Sn segregated at the fcc Rh Σ5 (210)[001] symmetric tilt GB, Rh-site substitution, solute areal density 6.19 nm⁻² by r2SCAN meta-GGA → shortest Sn-Rh distance 2.81 Å, Bader charge of the Sn solute 0.73 e, expansion normal to the boundary, relative to the clean one 0.29 Å